{"formula": "chalcopyrite MgSiAs2", "sg": "#122", "xc": "strained cells' levels (r2SCAN, without spin-orbit coupling)", "holes' deformation potential [eV]": 2.0}
{"formula": "tetragonal SnZnLi2Te4", "sg": "#121", "xc": "r2SCAN+rVV10", "volume [Å³/atom]": 30.6}
{"formula": "tetragonal AlAg2BSe4", "sg": "#82", "xc": "r2SCAN", "net magnetic moment [μB/atom]": 0.00}
{"formula": "orthorhombic Lu2PbSe4", "sg": "#62", "xc": "r2SCAN", "volume [Å³/atom]": 26.8}
{"formula": "tetragonal Mg3ScY4", "sg": "#123", "xc": "Meep, on r2SCAN", "contrast of the mask's dense lines [%]": 93.2, "mask's difference in best focus between two pitches [nm]": 12.1}
{"formula": "tetragonal Sn3NaSe4", "sg": "#139", "xc": "r2SCAN+rVV10", "shear modulus [GPa]": 25, "Young's modulus [GPa]": 65}
{"formula": "SrZn2O3", "sg": "Immm", "xc": "an optimally tuned hybrid with spin-orbit coupling", "calculated band gap [eV]": 3.73}
{"formula": "tetragonal Cu4YSi2", "sg": "#136", "case": "spin-orbit: if heavy", "xc": "r2SCAN", "phonon-limited resistivity at 300 K along the best direction [μΩ cm]": 12.67, "ratio of the highest to the lowest resistivity by direction": 2.04, "phonon-limited resistivity at 77 K by Ziman's formula in r2SCAN, with any correction for spin-orbit coupling [μΩ cm]": 2.56, "rise of the phonon-limited resistivity with temperature at 300 K in r2SCAN, with any correction for spin-orbit coupling [% per K]": 0.380, "Drude lifetime of the electrons at 300 K in r2SCAN, with any correction for spin-orbit coupling [fs]": 15.0, "plasma energy in r2SCAN, with any correction for spin-orbit coupling [eV]": 4.12}
{"formula": "monoclinic Sc6GeSe5", "sg": "#12", "xc": "r2SCAN", "formation energy [eV/atom]": -1.72}
{"formula": "tetragonal Cd5SeS4", "sg": "#82", "case": "temperature: 300", "xc": "r2SCAN+rVV10", "lattice thermal conductivity along c at 300 K by the Boltzmann equation in r2SCAN [W/(m K)]": 6.85}
{"formula": "monoclinic Ac2Ca3Si4", "sg": "#14", "xc": "r2SCAN", "net magnetic moment [μB/atom]": 0.00}
{"formula": "tetragonal MgGeAs2", "sg": "#122", "xc": "r2SCAN+rVV10, for one domain at 0 K", "size of the longitudinal piezoelectric coefficient d along c [pC/N]": 0.0}
{"formula": "(110) orthorhombic SnZnMgO4 surface", "sg": "#74", "xc": "r2SCAN", "surface energy [J/m2]": 1.27}
{"formula": "tetragonal AlAgTe2", "sg": "#122", "xc": "PBEsol, with the gap widened to HSE06's", "electronic permittivity with the gap widened to HSE06's": 7.5, "static permittivity with the gap widened to HSE06's": 9.5}
{"formula": "LaSiTe3", "sg": "P21/c", "xc": "HSE06", "calculated least direct gap [eV]": 2.31, "calculated band gap with spin-orbit coupling [eV]": 1.85}
{"formula": "YAlCO", "sg": "P63mc", "xc": "r2SCAN", "calculated Kane energy of the transition across the least direct gap [eV]": 0.31}